Computed values

formula & system & method & remark & C_Q (e²qQ/h) of ¹⁷O [MHz] \\
\hline
InGaZnO$_4$ in the amorphous state & O atom (bonded to 1 In, 2 Ga and 1 Zn; 2.91 Å from the defect) at an O vacancy (charge +2; the missing O was bonded to 2 In and 1 Ga; nearest metals Ga at 2.4 Å, In at 2.5 Å, In at 2.5 Å, Ga at 3.0 Å and Zn at 3.1 Å) & HSE06 on r2SCAN geometries & such values missed their lab check; a learned potential made the glass & 2.73 \\